Simulation summary

monoclinic Ga2O3, In_{Ga}–O_{i} center, charge -1, spin 1/2, on the Ga site with 6 O at a mean 2.00 Å, about C1 symmetry, nucleus: O with 2 Ga at 1.85 to 1.86 Å and 1 In at 2.11 Å, 2.16 Å from the atom with the most spin by HSE06 hybrid DFT (remark: this charge is never the stable one) → integrated p spin density inside the atomic PAW sphere 0.172 electrons
monoclinic HfO2, Lu_{Hf}–S_{O} center, charge 0, spin 1/2, on the O site with 3 Hf at a mean 2.08 Å, about C1 symmetry, nucleus: O with 3 Hf at 2.06 to 2.23 Å and 1 S at 2.35 Å, 2.35 Å from the atom with the most spin by HSE06 hybrid DFT (remark: this charge is never the stable one) → integrated p spin density inside the atomic PAW sphere 0.240 electrons
θ-Al2O3 (C2/m, no. 12), N_{O}–Va_{Al} center, charge +1, spin 1/2, on the Al site with 4 O at a mean 1.77 Å and the O site with 3 Al at a mean 1.83 Å, about C1 symmetry, nucleus: O with 4 Al at 1.87 to 2.00 Å, 2.34 Å from the atom with the most spin by HSE06 hybrid DFT → integrated p spin density inside the atomic PAW sphere 0.019 electrons
cubic Y2O3 (Ia-3), Zr on Y's site next to interstitial O, charge 0, spin 1/2, on the Y site with 6 O at a mean 2.28 Å, about C1 symmetry, nucleus: O with 4 Y at 2.23 to 2.32 Å, 2.82 Å from the atom with the most spin by HSE06 hybrid DFT (remark: this charge is never the stable one) → integrated p spin density inside the atomic PAW sphere 0.023 electrons
h-BN (P63/mmc, no. 194), B_{N}–B_{N} center, at the measured lattice, charge +1, spin 1/2, about Cs symmetry, nucleus: N with 3 B at 1.40 to 1.42 Å, 2.51 Å from the atom with the most spin by HSE06 hybrid DFT → integrated p spin density inside the atomic PAW sphere 0.058 electrons
ZrSiO4 (I41/amd), N on O's site, charge +2, spin 1/2, about C1 symmetry, nucleus: O with 1 Si at 1.60 Å and 2 Zr at 2.16 to 2.32 Å, 2.8 Å from the atom with the most spin by HSE06 hybrid DFT (remark: a lower, rearranged state exists) → integrated p spin density inside the atomic PAW sphere 0.022 electrons
wurtzite GaN, As_{N}–Li_{Ga} center, charge -1, spin 1/2, about C3v symmetry, nucleus: Li with 3 N at 1.96 Å, 1 As at 2.39 Å and 3 Ga at 2.64 Å, part of the defect, 2.39 Å from the atom with the most spin by HSE06 hybrid DFT → integrated p spin density inside the atomic PAW sphere 0.002 electrons
rutile TiO2, point defect Pd_{Ti}, charge +2, spin 1, about Cs symmetry, nucleus: O with 3 Ti at 1.93 to 2.10 Å, 2.69 Å from the atom with the most spin by HSE06 hybrid DFT (remark: a lower, rearranged state exists) → integrated p spin density inside the atomic PAW sphere 0.064 electrons
monoclinic ZrO2 (P21/c, no. 14), point defect Ru_{Zr}, charge 0, spin 1, about C1 symmetry, nucleus: O with 3 Zr at 2.07 to 2.15 Å, 2.8 Å from the atom with the most spin by HSE06 hybrid DFT → integrated p spin density inside the atomic PAW sphere 0.018 electrons
rutile GeO2 (P42/mnm), Cu on Ge's site, charge 0, spin 3/2, about Cs symmetry, nucleus: O with 2 Ge at 1.84 to 1.86 Å and 1 Cu at 1.93 Å, 1.93 Å from the atom with the most spin by HSE06 hybrid DFT → integrated p spin density inside the atomic PAW sphere 0.131 electrons
HfZrO4 (Pc, no. 7), La_{Hf}–N_{O} center, polar orthorhombic phase, Hf and Zr in alternate (001) planes, charge +1, spin 1/2, on the O site with 2 Hf and 2 Zr at a mean 2.19 Å, about C1 symmetry, nucleus: O with 1 N at 1.36 Å, 1 Hf at 2.27 Å and 2 Zr at 2.35 to 2.38 Å, 1.36 Å from the atom with the most spin by HSE06 hybrid DFT (remark: this charge is never the stable one) → integrated p spin density inside the atomic PAW sphere 0.176 electrons
zircon-type HfSiO4, F_{O}–N_{O} center, charge +1, spin 1/2, about Cs symmetry, nucleus: O with 1 Si at 1.63 Å and 2 Hf at 2.10 to 2.32 Å, 2.96 Å from the atom with the most spin, mean of 2 alike by HSE06 hybrid DFT → integrated p spin density inside the atomic PAW sphere 0.009 electrons
wurtzite ZnO (P63mc), Ag on Zn's site next to a vacancy of Zn, charge -2, spin 1/2, about Cs symmetry, nucleus: O with 3 Zn at 1.89 Å, 3.33 Å from the atom with the most spin, mean of 2 alike by HSE06 hybrid DFT → integrated p spin density inside the atomic PAW sphere 0.007 electrons